Simulation summary

Formula	Symmetry	System	Theory	Remark	Result
Ga-Zn-O in the amorphous phase (Ga:Zn at. ratio 1:1)	-	O atom (bonded to 2 Ga and 1 Zn; 3.24 Å from the defect) at interstitial H (charge -1; as H on metal; nearest metals Zn at 1.6 Å, Zn at 1.7 Å, Ga at 2.8 Å, Ga at 3.3 Å and Zn at 3.4 Å)	r2SCAN meta-GGA	such values missed their lab check; a learned potential made the glass; usually not the lowest form at this charge; includes a lasting rearrangement of the glass	oxygen-17 quadrupolar coupling C_Q 4.89 MHz; quadrupolar asymmetry 0.60
a free-standing (100) film of 8 cation layers cut from rock salt (Fm-3m) GaN	-	2×2 cell, with 2 H2O taken up on each face per 36 Å² cell	r2SCAN on r2SCAN+rVV10 geometries	not checked against measurements	relative energy of the parent bulk structure with respect to wurtzite (P63mc) 929.5 meV per cation
V_O–2F complex near the o-Hf0.5Zr0.5O2(100)/a-SiO2 interface	-	a-SiO2 side of interface 1, d = 1.9 Å	r2SCAN meta-GGA	one site in one model; not checked against measurements	total binding energy with respect to 2 isolated F atoms (positive = stable), with the charge state held at 0 9.43 eV; binding energy (positive if bound) relative to 2 free F atoms (Fermi level at mid-gap of orthorhombic Hf0.5Zr0.5O2) 9.43 eV; binding energy (positive if bound) relative to 2 free F atoms (Fermi level at the CBM of orthorhombic Hf0.5Zr0.5O2) 9.43 eV
amorphous Ga-Zn oxide (Ga:Zn = 2:1)	-	O atom (of a hydroxyl; neighbours Ga at 1.93 Å (which has 5 O), Zn at 2.18 Å (5 O), Zn at 2.24 Å (5 O); H at 0.971 Å; 0.97 Å from the defect) at interstitial H (charge +1; as a hydroxyl; nearest metals Ga at 2.3 Å, Zn at 2.6 Å, Zn at 2.6 Å, Ga at 3.0 Å and Zn at 3.3 Å), 1 eV broadening, energy scale calibrated to ZnO's measured peak	r2SCAN with a full core hole	such values missed their lab check; a learned potential made the glass	oxygen K-edge XAS onset (0.25 Mb cross-section threshold) 534.00 eV; O K-edge XAS centroid (528–548 eV) 539.39 eV; photon energy of the 1st of 3 absorption maxima at the oxygen K edge 535.8 eV; energy of the 2nd of 3 maxima in the oxygen K-edge X-ray absorption spectrum 539.5 eV; O K-edge absorption peak energy (3rd of 3 peaks) 542.0 eV
single interstitial In atom in a-TaB2	-	optimized from starting points in the largest free-volume pockets, avg. over sites	r2SCAN meta-GGA	a learned potential made the glass	net Bader charge on In at the saddle point of the lowest-barrier jump 0.24 e; Bader volume of In at the saddle point of the lowest-barrier hop 15.7 Å3; magnetic moment of In at the saddle point of the jump with the lowest migration barrier 0 μB; distance from In to its nearest atom at the easiest hop's saddle 2.34 Å
beta-trisilicon tetranitride	-	pair made of interstitial oxygen and interstitial oxygen, spin-polarized, total moment 0 μB at charge state -2 and 1 μB at charge state -3, not the lowest-energy structure but a metastable one at charge state -2	HISS	one charge is never the lowest (negative U); the pair isn't bound at some charges	mass-weighted displacement ΔQ between charge states -2 and -3 4.11 amu^½ Å; largest atom displacement on changing charge state, -2/-3 0.53 Å
In-Zn-O in the amorphous phase (In:Zn at. ratio 5:1)	-	O atom (neighbours In at 2.07 Å (which has 5 O), In at 2.08 Å (5 O), In at 2.08 Å (6 O)), pristine structure from quench run 6, 1 eV line broadening, absolute energy scale set by the measured peak of ZnO	LAK with a full core hole on r2SCAN geometries	such values missed their lab check; a learned potential made the glass	oxygen K-edge XAS onset (0.25 Mb cross-section threshold) 531.28 eV; O K-edge XAS centroid (528–548 eV) 538.57 eV; photon energy of the 1st of 4 absorption maxima at the oxygen K edge 533.1 eV; energy of the 2nd of 4 maxima in the oxygen K-edge X-ray absorption spectrum 537.5 eV; O K-edge absorption peak energy (3rd of 4 peaks) 539.9 eV; energy position of peak 4 of 4 in the O K-edge X-ray absorption near-edge structure 546.9 eV
bare zinc-blende ZnS(110)	-	etch step CH2F2(g) → CH2F (on 1 S) + F (on 1 Zn) (CH2F2 breaking its C-F bond), 1.22 nm² cell	transition-state theory on ωB97M-V//r2SCAN+rVV10	not checked against measurements	log10 r (r in s⁻¹ per free site) from the gas phase at 1 Torr, 25 °C -18.3; log10 r (r in s⁻¹ per free site) from the gas phase at 1 Torr, 250 °C -9.7; log10 r (r in s⁻¹ per free site) from the gas phase at 1 Torr, 600 °C -4.9; log10 of the rate constant (s⁻¹) from the adsorbed state at 25 °C -14.0; log10 of the rate constant (s⁻¹) from the adsorbed state at 250 °C -2.9; log10 of the rate constant (s⁻¹) from the adsorbed state at 600 °C 3.1
non-polar Pbcn phase of HfO2 with 6.25% of the cations replaced by Ba and 12.5% by Ta	-	zero stress, one Hf26Ta4Ba2O64 special quasirandom structure (SQS)	r2SCAN+rVV10	not checked against measurements	energy relative to the polar o-phase (Pca2_1) -10.5 meV per formula unit
Si(100)-(2×1), with one OH and one H on each dimer, and every OH on the same side of the row	-	C atom (in a molecule with no bond to the surface; bonded to H and 2 N; C-N 1.32 to 1.34 Å) of intact adsorbed 1,2,4-triazole, coverage 0.85 per nm²	r2SCAN on r2SCAN+rVV10 geometries	the surface is metastable, as it has a lower form	ground-state partial charge on C from Bader analysis 1.09 e; C Bader charge (core-hole state, incl. hole charge) -0.19 e; ΔN_Bader of the adsorbate (core-hole state minus ground state, overestimates charge transfer) 0.09
Si2Cl6 adsorbed on Si-terminated CoSi2(111) precovered with 2.7 Me-amd per nm²	-	1.49 nm² cell, Me-amd: N,N'-dimethylacetamidinate	rev-vdW-DF2	this method missed its lab check on clean surfaces; the layer has a lower arrangement that the search missed	E_ads (negative if bound) -0.56 eV
2H-tungsten(IV) selenide	-	pair made of oxygen at the selenium position and nitrogen at the selenium position, C_3v-symmetric center with charge -1, 2H host at measured lattice parameters	RPBE	-	mean separation of the defect's nitrogen atom from 3 neighbouring tungsten atoms 2.034 Å; mean separation of the defect's oxygen atom from 3 neighbouring tungsten atoms 2.108 Å
O vacancy with added H and F near the interface of SiO2 on Si0.75Ge0.25(001) strained to Si	-	in the Si0.75Ge0.25, 0.3 Å away from interface 1	r2SCAN meta-GGA	one site in one model; a metastable level in HSE06; the same calculation in HSE06 missed its lab check	E_t − E_v (+2/+1), Si0.75Ge0.25 0.29 eV
monoclinic ZrO2	P21/c	Sc on Zr's site next to interstitial H, charge 0, atom: O with 1 H at 0.99 Å, 1 Sc at 2.19 Å, 2 Zr at 2.19 to 2.27 Å and 1 O at 2.60 Å, 1.0 Å from the defect	r2SCAN ΔSCF	such values missed their lab check	O 1s XPS chemical shift vs. the equivalent site in the defect-free crystal 1.87 eV; O 1s BE shift referenced to the mean over O sites in the pristine host 1.64 eV; O 1s BE shift due to initial-state effects, relative to the same lattice site in the pristine bulk 1.12 eV; final-state contribution to the O 1s core-level shift relative to the same site in the perfect crystal 0.75 eV
an O vacancy with added H and F near the interface of amorphous HfO2 on amorphous InGaZnO4	-	5.7 Å into the amorphous HfO2 from interface 1	r2SCAN meta-GGA	one site in one model; one charge is only metastable; the same calculation in HSE06 missed its lab check	(+2/0) charge transition level above the VBM of amorphous InGaZnO4 2.84 eV
Mo((CH3)3CN)2(N(CH3)2)2 adsorbed on Mo(321) precovered with 3.0 N(CH3)2 per nm²	-	supercell area of 1.67 nm²	rev-vdW-DF2	the program warned about an electronic state; an adsorbed state may be short-lived	net Bader charge of the adsorbate 0.00 e; work function shift upon adsorption -0.09 eV; largest harmonic frequency of the adsorbed species 3033 cm-1
Zn2SnO4 (P4122) with Mo at 3.12% of the Zn positions and a dopant density of 7.7×10^20 cm^-3	-	periodic supercell, dopant charge state q = 0, site next to 6 O, undoped r2SCAN cell parameters, SOC not included	LAK on r2SCAN geometries	the same calculation in HSE06 missed its lab check	free-carrier optical mass for light polarised along c (rigid-band host, equal electron concentration) 0.403 m0; in-plane (⊥ c) electron optical mass for the rigid-band host at equal carrier concentration 0.398 m0
B-niobia	-	interstitial chromium	r2SCAN meta-GGA	a lower state may be missing	number of unpaired electrons in the +6 charge state 0.0; number of unpaired electrons in the +5 charge state 1; number of unpaired electrons in the +4 charge state 2; number of unpaired electrons in the +3 charge state 3; number of unpaired electrons in the +2 charge state 2; number of unpaired electrons in the +1 charge state 1
bare Ir(111)	-	band of the rock of CH3 bonded to C (mixed with the wag of CH2 bonded to C and Ir; the 2nd highest in wavenumber of 3 such; 2 modes per cell) at the reacting site after the step ZnEt* → Zn* + Et* (earlier: ZnEt2 dissociates at its bond to Et), 1.0 nm² cell	r2SCAN+rVV10	not checked against measurements; noisy force constants; the product may have lower forms	surface-normal component of the infrared intensity per cell 2.6 km/mol
gas-phase ion-pair formation e⁻ + HfBr(NMe2)3 → HfBr(NMe2)2⁻ + NMe2⁺ (rearranged) + e⁻	-	-	PBE0-D3(BJ)//ωB97X-D3(BJ)	not checked against measurements	minimum energy thermochemically required for the reaction at 0 K 9.58 eV
h-boron nitride	P63/mmc, No. 194	pair made of a boron antisite on the nitrogen site and a boron antisite on the nitrogen site, at the measured lattice, charge +1, spin 1/2, about Cs symmetry, nucleus: N with 3 B at 1.45 Å, 3.56 Å from the atom with the most spin, mean of 2 alike	r2SCAN on HSE06 geometries	-	quadrupolar coupling constant C_Q for nitrogen-14 0.19 MHz; Voronoi spin population of the atom 0.034 electrons
gas-phase formation of SiH4 and HF from SiH3F and H2 by protonolysis	-	-	PW6B95-D3(BJ)//ωB97X-D3(BJ)	the same calculation in ωB97M-V missed its lab check on activation energies	singlet TS enthalpy relative to isolated reactants (T = 298 K) 239.2 kJ mol⁻¹
Ta	P42/mnm	interstitial Pd	r2SCAN meta-GGA	-	Bader charge on Pd -1.43 e; Pd site moment, m(Pd) 0 μB; Ω_rel 19.6 Å3; shortest Pd-Ta interatomic distance 2.41 Å
hydroxylated α-Al2O3(0001), with 15.3 bridging OH per nm²	-	reaction O-H* + SnMe(NMe2)3 → O-SnMe(NMe2)2* + HNMe2 (first ligand exchange), 1.37 nm² cell	r2SCAN+rVV10	not checked against measurements; other bonds change too	net energy change from isolated reactants to isolated products -1.37 eV